{"compound": "M-type LuO4Ta", "space_group": "C2/c, monoclinic", "method": "DFT-PBEsol", "remark": "without LO-TO splitting", "top optical phonon [cm-1]": 809}
{"compound": "GeMg2N4Sn", "space_group": "I-4, tetragonal", "method": "PET-MAD-S 1.6 (machine-learned potential)", "remark": "without LO-TO splitting", "top optical phonon [cm-1]": 703}
{"compound": "CaClI", "space_group": "P3m1, trigonal", "method": "r2SCAN+rVV10", "remark": "without LO-TO splitting", "top optical phonon [cm-1]": 219}
{"compound": "Hg4S3Se3Zn2", "space_group": "P3m1, trigonal", "system": "ε_biax = -2.25% in the (0001) plane", "method": "BEEF-vdW", "remark": "without LO-TO splitting", "top optical phonon [cm-1]": 301}